Computed values

Q: What does r2SCAN+rVV10 give for Tl₈TeCl₆ (space group R3̄)?
A: The average atomic basin volume of thallium from Bader analysis is 31.5 Å³, the average atomic basin volume of tellurium from Bader analysis is 43.3 Å³ and the average atomic basin volume of chlorine from Bader analysis is 32.2 Å³.

Task: estimate the r²SCAN result for AgBiO₅Se (space group C2/c).
Answer: average atomic basin volume of silver from Bader analysis 22.8 Å³, average atomic basin volume of bismuth from Bader analysis 18.6 Å³, average atomic basin volume of selenium from Bader analysis 8.8 Å³ and average atomic basin volume of oxygen from Bader analysis 16.6 Å³

Task: estimate the r²SCAN result for Ba2Ni9B6 (space group R-3c).
Answer: average atomic basin volume of barium from Bader analysis 22.9 Å³, average atomic basin volume of nickel from Bader analysis 12.1 Å³ and average atomic basin volume of boron from Bader analysis 8.6 Å³

Q: What does r²SCAN give for USc₃Na₄S₈ (space group R3̄m)?
A: The average atomic basin volume of sodium from Bader analysis is 9.1 Å³, the average atomic basin volume of scandium from Bader analysis is 10.4 Å³, the average atomic basin volume of uranium from Bader analysis is 19.9 Å³ and the average atomic basin volume of sulfur from Bader analysis is 31.1 Å³.

Task: estimate the r2SCAN+rVV10 result for Bi₄Au₃PdSr₂ (space group P4̄m2).
Answer: average atomic basin volume of strontium from Bader analysis 21.5 Å³, average atomic basin volume of palladium from Bader analysis 23.7 Å³, average atomic basin volume of gold from Bader analysis 28.9 Å³ and average atomic basin volume of bismuth from Bader analysis 29.3 Å³

Q: What does r2SCAN+U give for ULiCs₂Cl₆ (space group Fm3̄m)?
A: The average atomic basin volume of cesium from Bader analysis is 38.9 Å³, the average atomic basin volume of lithium from Bader analysis is 3.8 Å³, the average atomic basin volume of uranium from Bader analysis is 21.2 Å³ and the average atomic basin volume of chlorine from Bader analysis is 33.8 Å³.

Q: What does r²SCAN give for Ag₅Y₂F₁₂ (space group C2/m)?
A: The average atomic basin volume of silver from Bader analysis is 18.3 Å³, the average atomic basin volume of yttrium from Bader analysis is 12.7 Å³ and the average atomic basin volume of fluorine from Bader analysis is 15.2 Å³.

Q: What does r2SCAN+U give for RaGdCuO₅B (space group P4bm)?
A: The average atomic basin volume of radium from Bader analysis is 24.9 Å³, the average atomic basin volume of gadolinium from Bader analysis is 14.0 Å³, the average atomic basin volume of copper from Bader analysis is 10.0 Å³, the average atomic basin volume of boron from Bader analysis is 1.4 Å³ and the average atomic basin volume of oxygen from Bader analysis is 13.0 Å³.